Computed values

WC gives In3Li5O4 (C2/m, #12) a ΔHf of -1.22 eV/atom. GGA-PBEsol predicts that a sheet of SbOBr has a computed minimum direct band gap of 1.855 eV. PBE+D3(BJ) gives NbMoS4 (P-6m2) (+1.5% uniaxial strain along [11-20]) an average transverse strain of -0.282 %. AM05 gives PbCaFeNbO6 (F-43m, #216) (remark: not the ground state) a net magnetic moment μ of 0.48 μB/atom. MACE-MPA-0 (machine-learned potential) predicts that BaSrPb2O6 (Imm2) has a volume of 15.9 Å³ per atom. MACE-MPA-0+D3(BJ) (machine-learned potential) gives Al2NP (R3m, #160) (+2.25% shear deformation between [0001] and [1-100]) (remark: without LO-TO splitting) a maximum zone-center phonon frequency (no LO-TO splitting) of 653 cm^-1. TPSS predicts that γ-TiH (P42/mmc, #131) (+2.4% biaxial strain parallel to (001)) has an electronic DOS in a window of about ±0.2 eV centered on the Fermi energy of 0.575 states/eV per atom and an average vF of 2.623 10⁵ m/s. r²SCAN gives AlB2As3 (P3m1, #156) a lattice parameter a of 3.580 angstrom, a lattice parameter c of 8.992 angstrom, a crystallographic density Dx of 4.547 g cm⁻³ and a mean NN distance of 2.132 angstrom. HSE gives Sr2Cu3O4Cl2 (I4/mmm, #139) a net magnetic moment μ of 0.27 μB/atom. LDA (VWN) gives VSe2 (P-3m1) (remark: not the ground state) an electronic DOS in a window of about ±0.2 eV centered on the Fermi energy of 0.787 states/eV per atom, an average vF of 3.116 10⁵ m/s and a maximum local spin moment of 0.000 Bohr magnetons. r²SCAN predicts that SrCo2Nb2O9 (Cmc21, #36) has a maximum local spin moment of 2.790 Bohr magnetons. GGA-PBE predicts that IrMoO4 (Cmmm, #65) (pressure: 20 GPa) (remark: not the ground state) has a lattice parameter a of 6.304 angstrom, a lattice parameter b of 6.363 angstrom, a lattice parameter c of 3.123 angstrom, a crystallographic density Dx of 9.336 g cm⁻³, a mean NN distance of 1.939 angstrom and a min. O–1NN distance of 1.920 angstrom. PW91 gives ThCr2Si2-type BaRh2As2 (-1% [100] uniaxial strain) an electronic DOS in a window of about ±0.2 eV centered on the Fermi energy of 0.715 states/eV per atom, an elastic strain energy of 0.595 meV per atom and a uniaxial stress (tension positive) of -1.013 GPa. SevenNet-0+D3(BJ) (machine-learned potential) predicts that YSc2AlN4 (I-4m2, #119) has a volume of 11.6 Å³ per atom. r²SCAN predicts that RePdAgIn (F-43m, #216) has a N(EF) of 0.337 states/eV per atom, an average vF of 6.698 10⁵ m/s, a DOS spin polarization near EF of 27.57 % and a maximum local spin moment of 2.081 Bohr magnetons. LAK predicts that RuNiAl2 (P4/mmm, #123) has an electronic DOS in a window of about ±0.2 eV centered on the Fermi energy of 0.331 states/eV per atom and an average vF of 5.502 10⁵ m/s. PET-OMat-S (machine-learned potential) gives ordered Sr0.25Ca0.75Si2 (C222, #21) (-3.6% [010] uniaxial strain) a volume of 21.2 Å³ per atom. GGA-PBE predicts that a nanosheet of Y2Se3 has an average two-dimensional elastic modulus E2D of 68.29 N/m. TPSS gives ordered ZnSe0.2Te0.8 (R3m, #160) a computed E_gap of 0.93 eV. GGA-PBEsol gives Fe5Co3 (Im-3m) (+1.5% biaxial strain in the (111) plane) a volume of 11.2 Å³ per atom. r²SCAN predicts that ordered AlP0.25As0.75 (Pmm2, #25) (+2.25% equibiaxial strain in (001), other strain components zero) has a mean NN distance of 2.452 angstrom, a min. Al–1NN distance of 2.415 angstrom and a distance from Al to its farthest first-shell neighbor of 2.502 angstrom. GGA-PBE predicts that Sc2OSeTe (P1, #1) (remark: doubtful: it includes the strain energy of another functional's geometry) has a ΔHf of -1.92 eV/atom. PBE0@PBE predicts that Li4Cd2SnGeS8 (Pm, #6) (pressure: 2 GPa) has a computed E_gap of 3.99 eV. When unstrained HfO2 (phase not stated) is measured, the density is 10 g/cm³. GGA-PBE gives HfO2 (Pca21, #29) (-1% [100] uniaxial strain) a lattice parameter a of 5.215 angstrom, a lattice parameter b of 5.063 angstrom, a lattice parameter c of 5.088 angstrom, a crystallographic density Dx of 10.41 g cm⁻³, a mean NN distance of 2.069 angstrom and a min. O–1NN distance of 2.041 angstrom.